Computed values

At the BKS (force field) level, the (100) surface plane of stishovite (O$_{2}$Si) (d$_{slab}$ = 16.9 Å) shows a surface energy of 3.05 J/m2. Experiment gives O2Si (amorphous) a mean surface energy of 0.259 J/m² (296 K, heat of solution).
According to PBE0@PBE, a sheet of 2H-WTe2 (P63/mmc) (1 layer) has an electron affinity of 2.92 eV.
According to DFT (r2SCAN), the N$_\text{O}$ defect (site 3 of 4) in O$_{4}$SiSn (Pc) (with 12.5% nitrogen) has a net spin moment of the cell of 1 μB.
At the DFT (PBEsol) level, the (11-20) surface of CoCuSn (P63/mmc) (6.4 Å film) shows a mean distance to the nearest neighbour of 2.557 Å, a distance between the film's outermost nuclei of 4.857 Å and a shortest distance between two atoms of 2.523 Å.
At the DFT (PBE) level, the (010) surface of Hg2SSe (Cm) (6.4 Å film) shows an ionization potential of 5.60 eV.
According to DFT (r2SCAN), AsCd$_{2}$Cl(11$\bar{2}$0) surface (P3m1) (d$_{slab}$ = 4.5 Å) has an ionization potential of 5.70 eV.
At the DFT (r2SCAN) level, the Ga$_\text{Si}$ defect in GeO$_{6}$Si$_{2}$ (C2) (substituted fraction x = 1/8) shows a computed widest gap near the Fermi level of 4.817 eV and a computed gap between filled and empty levels of 0.000 eV.
At the DFT (PBEsol) level, the (10-10) surface of 4H-SiC (P63mc) (8.0 Å film, hydrogen-capped) shows a computed smallest direct gap of 2.631 eV. In experiments on bulk SiC (3C, F-43m), the smallest direct gap is 6.0 eV (298 K).
According to PET-MAD-S 1.6+D3(BJ) (machine-learned potential), Ag$_{2}$GeMgTe$_{4}$ (Ama2) has a volume of 31.4 Å³/atom.
At the DFT (r2SCAN) level, Li2O (R-3m) (under +2% of biaxial strain in the (111) plane) shows a lattice constant a of 3.291 Å and a lattice constant c of 7.829 Å.
At the DFT (PBE) level, the Ti$_\text{Mo}$ defect in chromium tungsten molybdenum nitride (Cr$_{2}$WMoN$_{4}$) (P3m1) (substituted fraction x = 1/4) shows a density of states within about 0.4 eV of the Fermi level of 0.579 states/eV per atom.
According to DFT (PBEsol), the (11-20) surface of RuIr (R-3m) (8.0 Å film) (remark: doubtful) has a density of states within about 0.2 eV of the Fermi level of 1.276 states/eV per atom.